Relaxed structures from a DFT study of interstitial Ga near the interface of amorphous Al2O3 on amorphous InGa3Zn2O8

They can include metastable forms and reference structures, such as a clean host or a free molecule. Learned potentials proposed many of the starting structures, and made any amorphous part.

A periodic cell (Al52Ga31In10O158Zn20, charge +1), relaxed in r2SCAN:
271
Lattice="11 0 0 0 11 0 0 0 25.3497" pbc="T T T"
Ga 8.354 3.884 0.218
O 7.854 9.373 0.225
O 0.273 9.908 0.285
In 2.512 3.906 0.415
Zn 7.547 0.326 0.692
Zn 3.595 0.685 0.675
O 5.623 7.198 0.767
Ga 5.538 5.235 0.949
Ga 9.576 9.094 0.917
Ga 3.411 7.338 1.008
O 8.933 5.452 1.141
O 5.778 3.196 1.203
O 3.678 5.469 1.164
In 10.96 6.189 1.224
O 1.496 7.726 1.202
O 8.972 2.811 1.611
O 2.974 2.301 1.669
Zn 10.923 2.876 1.692
O 3.272 10.12 1.734
O 0.353 0.991 1.774
Zn 1.424 9.713 1.903
O 8.973 10.559 2.12
O 6.26 0.363 2.164
O 0.751 4.485 2.336
O 9.852 7.794 2.321
Ga 6.02 2.1 2.611
Zn 8.285 6.412 2.727
O 5.996 5.499 2.798
O 3.908 7.829 2.78
O 7.252 7.995 3.124
Ga 10.263 0.384 3.157
Zn 8.675 3.679 3.256
Ga 5.607 7.285 3.288
Ga 2.792 2.019 3.445
In 7.269 10.016 3.434
Ga 3.833 9.887 3.451
O 0.355 9.834 3.604
O 4.623 2.544 3.856
Zn 4.733 4.572 3.865
O 0.946 6.742 3.914
O 7.246 2.47 3.955
Ga 10.689 8.077 3.953
O 2.838 0.363 4.14
Ga 1.243 4.842 4.076
O 9.985 1.871 4.286
O 8.732 5.253 4.272
Zn 2.791 7.167 4.329
O 5.407 9.817 4.384
O 1.733 2.97 4.571
O 3.099 5.23 4.696
O 8.642 10.697 4.886
O 5.167 7.261 5.142
O 2.952 8.939 5.056
Zn 1.58 10.352 5.124
Ga 8.29 1.532 5.209
Ga 5.493 2.46 5.538
O 5.879 4.283 5.603
O 10.017 8.001 5.642
Zn 10.712 2.907 5.829
O 0.504 4.713 5.832
Ga 4.647 8.899 5.957
O 6.653 1.169 6.144
In 7.792 5.019 6.134
Zn 4.771 5.881 6.343
O 8.73 2.912 6.497
In 2.428 3.87 6.509
Zn 10.713 6.327 6.581
In 9.088 9.581 6.635
O 4.054 2.485 6.729
O 0.501 10.322 6.67
O 4.561 10.488 6.993
O 7.067 9.155 7.169
O 0.947 2.468 7.426
Ga 6.34 10.827 7.444
O 9.129 5.757 7.472
O 1.249 7.079 7.524
O 6.278 5.982 7.643
O 3.596 5.157 7.73
Ga 0.811 8.789 7.75
Zn 1.495 0.587 7.764
O 4.205 8.07 7.784
O 8.795 0.264 7.988
Ga 4.44 1.933 8.426
In 8.069 2.23 8.44
O 10.077 8.978 8.532
Ga 3.861 9.813 8.648
O 6.15 1.257 8.718
Zn 2.823 6.78 8.715
In 6.177 7.841 8.745
O 2.015 9.584 8.84
O 3.155 0.761 8.89
Ga 5.26 4.929 8.856
Ga 0.335 2.736 9.185
Zn 8.771 5.183 9.241
O 7.028 4.075 9.316
O 9.61 3.24 9.525
O 5.535 9.772 9.549
O 0.246 0.862 9.647
O 4.444 3.34 9.636
Ga 9.637 10.822 9.653
O 1.562 3.946 9.85
O 4.815 6.364 9.972
O 7.778 7.352 9.956
Ga 9.51 7.934 9.96
Zn 1.936 0.066 10.366
O 10.011 6.238 10.415
O 8.293 0.893 10.506
Zn 6.337 0.257 10.584
O 2.043 6.909 10.618
Ga 3.028 3.332 10.841
O 9.852 9.461 11.023
Ga 6.621 3.407 11.095
In 0.692 5.383 11.212
O 2.986 9.746 11.266
O 2.425 1.721 11.502
In 9.245 2.384 11.724
Zn 7.883 6.401 11.744
Ga 4.442 6.389 11.785
Ga 2.164 8.262 11.892
O 3.611 4.642 12.031
O 5.305 0.845 12.126
O 10.896 3.563 12.094
O 8.042 4.452 12.086
O 6.095 6.912 12.419
Zn 3.735 10.936 12.595
Ga 1.146 1.43 12.841
O 10.366 0.949 12.861
Ga 9.884 9.126 12.878
O 3.492 7.478 12.978
O 8.531 7.841 12.986
O 0.637 8.313 13.017
O 0.71 5.628 13.308
Ga 6.208 1.802 13.391
O 2.024 10.946 13.516
O 8.08 2.078 13.631
Ga 6.771 8.229 13.583
O 6.01 3.629 13.742
Zn 4.116 4.105 13.783
O 6.621 10.02 13.817
Al 0.176 4.047 13.866
Al 7.844 4.067 13.867
O 1.393 2.754 14.017
Al 0.735 7.05 14.298
O 9.732 9.994 14.491
Ga 9.48 0.897 14.641
O 9.539 4.028 14.585
O 7.514 5.6 14.79
Al 3.779 7.497 14.83
O 4.229 5.694 15.004
O 5.556 1.341 15.124
O 5.794 7.601 15.111
O 3.455 9.294 15.11
Al 2.074 10.437 15.184
O 2.131 6.821 15.291
O 10.37 7.258 15.356
Al 6.514 10.829 15.35
O 3.331 3.42 15.514
Al 5.897 5.78 15.642
Al 8.803 6.479 15.737
Al 1.534 2.51 15.811
O 0.858 4.292 15.813
O 8.104 0.362 15.946
O 10.586 1.91 15.881
Al 2.563 5.133 15.855
O 2.342 0.948 16.036
Al 10.001 8.969 15.998
O 8.308 8.197 16.102
O 0.739 9.628 16.053
Al 4.846 2.686 16.166
Al 9.86 3.564 16.387
O 5.862 4.122 16.499
O 5.8 9.788 16.551
Al 6.649 8.199 16.765
Al 4.139 9.338 16.772
O 9.053 5.175 16.938
O 8.165 2.87 16.958
O 4.123 7.623 17.033
O 6.752 6.361 17.192
Al 7.382 4.418 17.384
Al 8.053 1.214 17.502
O 2.655 5.289 17.602
O 2.969 10.196 17.64
O 4.402 1.938 17.66
O 1.645 2.579 17.757
Al 1.225 9.619 17.787
Al 2.777 1.028 17.913
O 10.276 9.119 18.097
O 10.424 3.474 18.192
Al 2.945 6.959 18.158
O 1.492 7.954 18.248
O 6.626 0.618 18.346
Al 1.3 4.332 18.373
O 9.465 0.824 18.49
Al 0.026 1.808 18.531
O 6.953 8.531 18.489
O 1.001 0.221 18.574
O 0.227 5.728 18.6
Al 9.568 5.057 18.963
Al 7.351 6.829 18.956
Al 10.851 7.432 18.968
O 7.613 4.776 19.102
O 9.099 6.864 19.089
Al 5.224 1.558 19.218
Al 9.551 10.251 19.348
Al 6.472 10.059 19.399
O 4.811 9.352 19.639
O 3.483 0.942 19.669
O 3.552 6.79 19.784
O 6.05 2.909 20.137
O 1.991 4.242 20.084
O 6.053 6.438 20.101
O 0.576 1.907 20.242
O 8.059 10.098 20.236
Al 1.091 0.158 20.475
Al 6.233 4.697 20.536
O 5.791 0.457 20.632
Al 4.997 7.833 20.635
O 2.202 9.745 20.591
O 9.885 4.699 20.686
O 0.279 7.5 20.689
Al 3.882 10.479 20.679
Al 3.036 5.498 20.843
O 10.546 10.323 20.767
Al 1.402 3.028 21.258
O 4.466 4.609 21.408
Al 6.657 1.809 21.49
Al 1.821 8.156 21.54
Al 0.136 5.829 21.554
O 6.342 8.596 21.603
O 1.891 6.253 21.945
O 3.684 8.194 21.889
Al 7.701 9.579 21.898
O 8.337 2.346 21.966
O 7.273 4.882 22.038
Al 8.954 4.206 22.143
O 1.098 0.415 22.272
O 2.78 2.443 22.26
O 0.513 3.982 22.406
O 4.002 10.925 22.492
Al 10.719 10.186 22.59
Al 4.217 3.392 22.669
O 9.191 9.063 22.722
O 9.868 6.031 22.783
O 7.192 0.11 22.856
O 5.708 2.458 22.85
O 0.91 8.841 23.042
Al 2.57 0.82 23.051
Al 6.653 5.771 23.448
Al 8.535 1.376 23.464
O 5.08 6.397 23.476
Al 9.322 7.477 23.549
Al 4.283 7.916 23.494
Al 5.462 10.806 23.533
O 10.032 0.486 23.881
O 9.321 3.75 23.938
O 7.654 7.116 24.047
Al 0.084 3.972 24.075
O 5.454 9.145 24.154
O 4.104 3.497 24.429
O 2.149 0.559 24.706
O 2.954 8.025 24.651
Al 5.756 2.604 24.768
O 6.691 4.58 24.826
Al 1.127 8.402 24.787
O 5.173 0.871 24.908
O 7.582 1.929 24.868
O 0.966 5.175 24.999
O 10.336 7.713 24.991
O 0.556 2.607 25.098
Al 6.645 8.193 25.073
Al 0.44 0.762 25.239

A periodic cell (Al52Ga31In10O158Zn20, charge +3), relaxed in r2SCAN:
271
Lattice="11 0 0 0 11 0 0 0 25.3497" pbc="T T T"
Ga 8.375 3.828 0.182
O 7.874 9.344 0.238
O 0.303 9.875 0.29
In 2.552 3.888 0.403
Zn 7.566 0.305 0.662
Zn 3.616 0.657 0.68
O 5.647 7.172 0.74
Ga 5.578 5.211 0.949
Ga 9.607 9.059 0.912
Ga 3.458 7.311 1.012
O 8.959 5.395 1.101
O 5.822 3.176 1.202
O 3.718 5.439 1.175
In 10.98 6.159 1.188
O 1.533 7.684 1.194
O 9.045 2.731 1.536
Zn 10.994 2.857 1.65
O 3.012 2.289 1.676
O 3.303 10.092 1.746
O 0.424 0.972 1.76
Zn 1.465 9.638 1.903
O 9.022 10.52 2.119
O 6.311 0.347 2.158
O 0.768 4.481 2.327
O 9.888 7.75 2.323
Ga 6.05 2.078 2.612
Zn 8.31 6.362 2.667
O 6.04 5.473 2.806
O 3.961 7.796 2.793
Ga 10.338 0.341 3.11
Zn 8.757 3.581 3.171
O 7.308 7.935 3.161
Ga 5.651 7.253 3.327
Ga 2.806 1.996 3.447
In 7.321 9.969 3.388
Ga 3.866 9.869 3.459
O 0.389 9.789 3.613
Zn 4.744 4.552 3.839
O 7.297 2.447 3.95
O 4.652 2.53 3.864
O 1.011 6.757 3.953
Ga 10.707 8.037 3.967
Ga 1.255 4.866 4.056
O 2.865 0.345 4.157
O 8.878 5.166 4.168
O 9.997 1.791 4.253
Zn 2.87 7.149 4.367
O 5.465 9.788 4.352
O 1.718 2.951 4.562
O 3.121 5.191 4.683
O 8.625 10.618 4.928
O 3.033 8.927 5.08
Zn 1.62 10.286 5.126
Ga 8.311 1.454 5.184
O 5.215 7.215 5.183
Ga 5.51 2.436 5.543
O 5.978 4.253 5.615
Zn 10.836 2.835 5.689
O 10.054 7.947 5.688
O 0.509 4.715 5.818
Ga 4.777 8.922 5.941
In 7.963 4.822 5.974
O 6.687 1.18 6.179
Zn 4.958 5.808 6.397
O 8.82 2.807 6.493
In 2.445 3.92 6.479
In 8.989 9.456 6.641
O 4.048 2.519 6.703
Zn 10.705 6.272 6.652
O 0.523 10.314 6.68
O 4.596 10.558 6.959
O 6.94 9.093 7.077
O 0.925 2.492 7.396
O 9.084 5.622 7.474
Ga 6.377 10.843 7.509
Zn 1.492 0.646 7.661
O 3.614 5.185 7.701
O 1.153 7.062 7.7
O 4.23 8.128 7.731
Ga 0.762 8.808 7.79
O 6.298 5.842 7.879
O 8.552 0.127 8.054
Ga 4.391 1.963 8.398
In 8.092 2.18 8.41
Zn 2.874 6.859 8.584
O 10.039 9.015 8.59
Ga 3.839 9.879 8.556
O 6.137 1.409 8.724
In 6.107 7.88 8.74
O 3.099 0.769 8.836
O 2.039 9.508 8.87
Ga 0.207 2.767 9.1
Ga 5.103 4.941 9.054
Zn 8.094 5.55 9.085
O 9.488 3.245 9.546
O 5.55 9.883 9.46
O 0.132 0.877 9.6
O 4.295 3.322 9.643
Ga 9.537 10.84 9.687
O 1.468 3.93 9.793
O 7.762 7.386 9.838
O 4.552 6.509 9.924
Ga 9.453 7.988 10.041
O 6.704 4.472 10.086
Zn 1.824 0.026 10.262
Zn 6.311 0.334 10.537
O 8.219 0.99 10.541
O 10.097 6.414 10.674
Ga 2.895 3.261 10.811
O 2.127 6.971 10.912
O 9.746 9.543 11.093
In 0.798 5.375 11.192
O 2.929 9.829 11.281
O 2.322 1.659 11.483
In 9.211 2.506 11.675
Ga 3.963 6.5 11.673
Ga 6.597 5.046 11.805
O 5.241 1.07 11.975
O 3.283 4.664 12.02
O 10.95 3.58 12.118
Ga 2.09 8.463 12.095
O 8.323 4.592 12.338
O 5.883 6.646 12.351
Zn 3.648 0.147 12.478
Zn 9.345 6.233 12.488
Ga 1.052 1.419 12.847
O 10.248 1.004 12.917
Ga 9.816 9.262 12.942
O 8.531 7.867 13.032
O 3.494 7.64 13.059
O 0.541 8.387 13.141
O 5.931 3.842 13.23
Ga 6.122 1.943 13.269
O 0.209 5.754 13.34
O 7.936 2.202 13.525
Ga 6.71 8.103 13.451
O 1.965 10.946 13.516
Zn 4.002 4.166 13.727
O 6.562 9.93 13.653
Al 0.185 4.042 13.931
O 1.395 2.732 14.014
Al 7.964 4.002 14
Al 0.629 7.099 14.411
O 9.731 10.017 14.591
Ga 9.529 0.891 14.727
O 9.583 3.84 14.68
O 7.571 5.575 14.791
Al 3.773 7.523 14.873
O 5.525 1.406 14.967
O 4.231 5.698 14.994
O 5.82 7.575 15.043
O 3.438 9.31 15.14
O 2.111 6.771 15.213
Al 2.073 10.448 15.193
Al 6.476 10.814 15.168
O 3.356 3.422 15.469
O 10.324 7.249 15.535
Al 5.916 5.781 15.593
O 0.911 4.307 15.743
O 8.016 0.435 15.839
Al 1.562 2.505 15.816
Al 2.581 5.129 15.856
Al 8.715 6.521 15.943
O 2.392 0.957 16.029
O 10.637 1.857 15.967
Al 4.827 2.654 16.14
O 8.284 8.271 16.144
Al 10.003 8.98 16.111
O 0.757 9.623 16.07
O 5.925 4.072 16.336
O 5.797 9.816 16.439
Al 9.835 3.479 16.469
Al 6.627 8.243 16.749
Al 4.151 9.371 16.784
O 8.147 2.806 16.994
O 9.041 5.097 16.96
O 4.135 7.628 16.979
O 6.812 6.354 17.118
Al 7.368 4.355 17.388
Al 8 1.135 17.495
O 4.437 1.929 17.645
O 2.68 5.286 17.591
O 1.672 2.592 17.74
O 2.978 10.206 17.655
Al 1.256 9.613 17.804
Al 2.792 1.032 17.925
O 10.289 9.105 18.091
O 10.431 3.44 18.209
Al 2.971 6.956 18.151
O 1.511 7.934 18.227
O 6.604 0.536 18.352
O 9.461 0.776 18.43
Al 1.336 4.322 18.399
Al 0.025 1.774 18.519
O 6.895 8.499 18.481
O 1.008 0.217 18.565
O 0.235 5.7 18.57
Al 9.573 5.037 18.953
Al 7.342 6.812 18.959
O 9.099 6.848 19.014
Al 10.871 7.403 18.955
O 7.584 4.77 19.086
Al 5.244 1.515 19.221
Al 9.57 10.242 19.346
Al 6.457 9.988 19.492
O 4.757 9.332 19.59
O 3.494 0.941 19.663
O 3.566 6.766 19.77
O 6.073 2.87 20.127
O 2.018 4.228 20.085
O 6.049 6.415 20.1
O 0.587 1.897 20.226
O 8.09 10.098 20.223
Al 1.098 0.152 20.479
Al 6.228 4.665 20.545
O 5.786 0.418 20.639
Al 4.982 7.82 20.603
O 2.195 9.731 20.573
O 9.884 4.701 20.669
O 0.281 7.472 20.673
Al 3.877 10.46 20.673
O 10.56 10.313 20.764
Al 3.057 5.485 20.853
Al 1.425 3.004 21.253
O 4.48 4.576 21.398
O 6.361 8.669 21.448
Al 6.681 1.766 21.491
Al 1.824 8.144 21.535
Al 0.151 5.803 21.559
O 8.362 2.327 21.933
O 1.907 6.249 21.937
O 3.696 8.19 21.871
Al 7.737 9.586 21.891
O 7.287 4.856 22.026
Al 8.965 4.177 22.123
O 1.111 0.408 22.27
O 2.794 2.424 22.261
O 0.531 3.976 22.378
O 4.009 10.904 22.483
Al 10.735 10.172 22.593
Al 4.238 3.36 22.663
O 9.21 9.041 22.716
O 7.218 0.11 22.835
O 5.724 2.424 22.84
O 9.884 5.995 22.791
O 0.928 8.824 23.037
Al 2.587 0.799 23.052
Al 6.67 5.747 23.437
O 5.104 6.391 23.417
Al 8.586 1.399 23.455
Al 9.343 7.452 23.541
Al 4.297 7.901 23.478
Al 5.48 10.801 23.514
O 10.056 0.465 23.882
O 9.352 3.67 23.903
O 7.668 7.104 24.016
Al 0.115 3.936 24.053
O 5.502 9.123 24.094
O 4.134 3.474 24.422
O 2.183 0.512 24.704
O 2.989 8.01 24.652
O 7.595 1.917 24.849
Al 5.776 2.579 24.762
O 6.712 4.558 24.81
Al 1.161 8.381 24.781
O 5.197 0.843 24.908
O 0.995 5.14 24.979
O 10.36 7.687 24.984
O 0.611 2.573 25.068
Al 6.667 8.176 25.051
Al 0.478 0.726 25.232

A periodic cell (Al52Ga31In10O158Zn20, net moment 1 μB), relaxed in r2SCAN:
271
Lattice="11 0 0 0 11 0 0 0 25.3497" pbc="T T T"
Ga 8.357 3.901 0.214
O 7.865 9.381 0.204
O 0.281 9.91 0.274
In 2.508 3.909 0.424
Zn 7.578 0.342 0.699
Zn 3.598 0.68 0.679
O 5.603 7.197 0.717
Ga 5.535 5.237 0.947
Ga 9.583 9.096 0.91
Ga 3.428 7.349 1.001
O 8.943 5.468 1.114
O 5.779 3.199 1.196
O 3.677 5.475 1.153
In 10.974 6.194 1.226
O 1.508 7.732 1.188
O 8.973 2.819 1.595
O 2.98 2.296 1.662
Zn 10.921 2.871 1.696
O 3.281 10.101 1.717
O 0.353 0.987 1.771
Zn 1.427 9.715 1.904
O 6.266 0.364 2.146
O 8.982 10.565 2.104
O 0.778 4.478 2.309
O 9.857 7.798 2.307
Ga 6.019 2.099 2.607
Zn 8.288 6.406 2.716
O 5.997 5.509 2.786
O 3.922 7.824 2.778
O 7.25 8.004 3.067
Ga 10.265 0.379 3.167
Zn 8.698 3.652 3.272
Ga 5.617 7.288 3.312
Ga 2.796 2.018 3.443
Ga 3.838 9.876 3.441
In 7.276 10.02 3.427
O 0.361 9.83 3.601
O 4.625 2.539 3.851
O 7.248 2.462 3.945
Zn 4.743 4.57 3.868
O 0.95 6.741 3.87
Ga 10.689 8.072 3.947
O 2.835 0.351 4.115
Ga 1.252 4.84 4.061
O 9.975 1.895 4.26
O 8.732 5.253 4.255
Zn 2.788 7.169 4.327
O 5.417 9.812 4.368
O 1.735 2.974 4.559
O 3.103 5.24 4.683
O 8.666 10.7 4.867
O 2.973 8.936 5.053
Zn 1.593 10.342 5.13
Ga 8.287 1.53 5.21
O 5.203 7.261 5.154
Ga 5.486 2.454 5.545
O 5.874 4.279 5.592
O 10.007 7.985 5.629
Zn 10.705 2.916 5.823
O 0.498 4.723 5.808
Ga 4.679 8.906 5.959
O 6.653 1.161 6.142
In 7.795 5.022 6.126
Zn 4.774 5.876 6.345
O 8.729 2.914 6.489
In 2.418 3.881 6.512
Zn 10.71 6.324 6.586
In 9.073 9.563 6.629
O 4.039 2.482 6.723
O 0.504 10.317 6.673
O 4.574 10.497 6.99
O 7.04 9.135 7.132
O 0.929 2.482 7.42
O 9.129 5.754 7.483
O 1.242 7.077 7.529
Ga 6.36 10.827 7.471
O 6.28 5.967 7.649
Zn 1.486 0.607 7.74
O 3.595 5.164 7.733
O 4.208 8.07 7.772
Ga 0.806 8.789 7.762
O 8.721 0.238 8.001
Ga 4.422 1.927 8.42
In 8.053 2.245 8.435
O 10.067 8.979 8.537
Ga 3.858 9.813 8.631
O 6.134 1.268 8.73
Zn 2.821 6.788 8.715
In 6.176 7.835 8.734
O 3.133 0.752 8.879
Ga 5.25 4.927 8.864
O 2.022 9.549 8.864
Ga 0.317 2.738 9.18
Zn 8.755 5.184 9.247
O 7.009 4.09 9.364
O 9.592 3.245 9.543
O 5.538 9.775 9.534
O 0.221 0.859 9.642
O 4.422 3.336 9.633
Ga 9.607 10.823 9.66
O 1.547 3.945 9.858
O 4.8 6.373 9.97
O 7.765 7.359 9.966
Ga 9.499 7.935 9.963
Zn 1.91 0.046 10.348
O 8.275 0.9 10.528
O 9.98 6.239 10.457
Zn 6.328 0.25 10.587
O 2.039 6.906 10.631
Ga 3.014 3.329 10.841
O 9.835 9.461 11.037
Ga 6.586 3.403 11.116
In 0.682 5.385 11.213
O 2.969 9.752 11.283
O 2.421 1.712 11.505
In 9.236 2.397 11.724
Zn 7.896 6.385 11.742
Ga 4.439 6.39 11.782
Ga 2.158 8.262 11.897
O 3.614 4.638 12.034
O 5.303 0.823 12.141
O 10.896 3.562 12.106
O 8.037 4.436 12.112
O 6.098 6.888 12.428
Zn 3.708 10.96 12.589
Ga 1.133 1.438 12.836
O 10.354 0.96 12.874
Ga 9.877 9.115 12.884
O 3.493 7.477 12.985
O 8.538 7.815 13.01
O 0.636 8.313 13.034
O 0.715 5.626 13.32
Ga 6.198 1.827 13.373
O 2.006 10.956 13.527
O 8.073 2.085 13.646
Ga 6.773 8.211 13.581
O 6.003 3.638 13.817
Zn 4.11 4.112 13.784
O 6.639 9.999 13.819
Al 0.174 4.046 13.867
Al 7.842 4.059 13.887
O 1.389 2.754 14.026
Al 0.737 7.049 14.307
O 9.733 9.991 14.497
Ga 9.477 0.899 14.642
O 9.544 4.031 14.601
O 7.518 5.594 14.812
Al 3.779 7.497 14.829
O 4.226 5.695 15.018
O 5.554 1.335 15.116
O 5.794 7.595 15.118
O 3.45 9.293 15.117
Al 2.07 10.438 15.185
O 2.132 6.823 15.303
Al 6.515 10.828 15.336
O 10.376 7.256 15.372
O 3.331 3.419 15.52
Al 5.896 5.774 15.651
Al 8.807 6.479 15.744
Al 1.537 2.51 15.815
O 0.862 4.292 15.834
O 8.102 0.363 15.946
O 10.586 1.909 15.896
Al 2.567 5.133 15.862
O 2.342 0.947 16.044
Al 10.003 8.969 15.999
O 8.312 8.195 16.113
O 0.739 9.629 16.061
Al 4.856 2.685 16.156
Al 9.864 3.565 16.394
O 5.854 4.126 16.529
O 5.803 9.79 16.546
Al 6.649 8.201 16.765
Al 4.142 9.342 16.774
O 8.165 2.873 16.963
O 9.056 5.177 16.952
O 4.13 7.629 17.044
O 6.753 6.364 17.202
Al 7.382 4.421 17.391
Al 8.052 1.214 17.5
O 2.66 5.292 17.609
O 2.972 10.198 17.645
O 4.408 1.934 17.653
O 1.65 2.579 17.763
Al 1.229 9.621 17.792
Al 2.782 1.031 17.911
O 10.279 9.12 18.105
O 10.428 3.477 18.197
Al 2.948 6.962 18.16
O 6.63 0.617 18.347
O 1.495 7.956 18.252
Al 1.297 4.336 18.367
O 9.466 0.827 18.488
Al 0.029 1.809 18.526
O 6.954 8.535 18.491
O 1.001 0.223 18.575
O 0.227 5.734 18.595
Al 9.569 5.062 18.962
Al 7.352 6.834 18.958
Al 10.852 7.437 18.97
O 7.617 4.778 19.109
O 9.099 6.869 19.097
Al 5.228 1.558 19.212
Al 9.555 10.258 19.347
Al 6.473 10.058 19.406
O 4.807 9.354 19.632
O 3.485 0.946 19.668
O 3.553 6.793 19.787
O 6.056 2.907 20.132
O 1.986 4.248 20.082
O 6.051 6.438 20.1
O 0.575 1.91 20.24
O 8.065 10.11 20.234
Al 1.092 0.164 20.474
Al 6.234 4.696 20.533
O 5.79 0.456 20.629
Al 4.997 7.836 20.631
O 2.2 9.749 20.584
O 9.892 4.701 20.683
O 0.283 7.5 20.689
Al 3.881 10.479 20.676
Al 3.037 5.499 20.841
O 10.548 10.329 20.768
Al 1.402 3.032 21.256
O 4.465 4.6 21.392
Al 6.659 1.807 21.488
Al 1.824 8.162 21.538
Al 0.142 5.829 21.556
O 6.35 8.61 21.577
O 1.898 6.258 21.944
O 3.687 8.213 21.881
Al 7.707 9.588 21.895
O 8.34 2.35 21.956
O 7.276 4.883 22.032
Al 8.955 4.21 22.138
O 1.103 0.42 22.269
O 2.781 2.448 22.256
O 0.517 3.988 22.404
O 4.003 10.932 22.485
Al 10.722 10.192 22.591
Al 4.218 3.396 22.667
O 9.194 9.066 22.716
O 7.194 0.12 22.844
O 5.709 2.463 22.843
O 9.865 6.034 22.777
O 0.916 8.848 23.036
Al 2.574 0.826 23.051
Al 6.653 5.775 23.44
O 5.08 6.399 23.417
Al 8.541 1.39 23.461
Al 9.324 7.48 23.547
Al 4.289 7.919 23.485
Al 5.464 10.816 23.527
O 10.033 0.491 23.873
O 9.322 3.745 23.927
O 7.652 7.123 24.034
Al 0.086 3.971 24.075
O 5.465 9.151 24.134
O 4.103 3.505 24.424
O 2.961 8.028 24.636
O 2.152 0.562 24.703
Al 5.755 2.608 24.766
O 6.69 4.587 24.817
Al 1.135 8.406 24.782
O 5.163 0.88 24.895
O 7.579 1.933 24.859
O 0.968 5.179 24.987
O 10.346 7.717 24.98
O 0.556 2.606 25.093
Al 6.651 8.205 25.065
Al 0.446 0.763 25.243
